DFT results

| crystal | system | method | remark | net Mo growth per cycle (100 °C) [atoms/nm²] |
|---|---|---|---|---|
| thermal ALD of Mo on Mo(110) from MoOCl3, then Zn(C2H5)2 | doses: 10 Pa for 2 s then 100 Pa for 10 s, with 5 s purges | a mean-field microkinetic model on RPBE//rev-vdW-DF2 (worse than guessing on published processes) | this model missed its lab check; self-limited growth, with solid Mo2C favoured | 7.8 |